According to GGA-PBEsol, NbAuAl [P6_3/mmc] has a bulk modulus of 172 GPa.

At the GGA-PBEsol level, Al2GaN2As [P3m1] shows a bulk modulus of 121 GPa.

According to GGA-PBEsol, ordered Ga0.75Al0.25Sb0.25As0.75 [Amm2] has a bulk modulus of 63 GPa.

According to rVV10, Pd3TeSe5 [P3m1] has a bulk modulus of 63 GPa.

According to MACE-MPA-0 (machine-learned potential), ordered In0.5Al0.5P0.5Sb0.5 [P222_1] has a bulk modulus of 59 GPa.

According to SevenNet-0 (machine-learned potential), BaPb3Ga4O10 [P1] has a bulk modulus of 55 GPa.

At the SevenNet-l3i5 (machine-learned potential) level, CsKPtH2 [R3m] shows a bulk modulus of 14 GPa.

According to HSE, HfNbSi2C4 [P3m1] has a bulk modulus of 194 GPa.

At the PET-OMat-S (machine-learned potential) level, Cd2Zn3Se3TeS [Cm] shows a bulk modulus of 48 GPa.

According to SevenNet-l3i5 (machine-learned potential), Mg4ScAg3 [Im-3m] has a bulk modulus of 59 GPa.

At the GGA-PBEsol level, Na2GeCl4 [Cmmm] shows a bulk modulus of 17 GPa.

According to EAM (force field), AlZr3Ti2 [P4/mmm] has a bulk modulus of 91 GPa.

According to GGA-PBEsol, NbRhIr2 [P4/mmm] has a bulk modulus of 325 GPa.

According to BEEF-vdW, Mg7In [P-6m2] has a bulk modulus of 37 GPa.

According to GGA-PBEsol, Al7P4Sb2As [P1] has a bulk modulus of 73 GPa.

At the rVV10 level, ordered Zr0.5Ti0.5SeS2 [Pm] shows a bulk modulus of 42 GPa.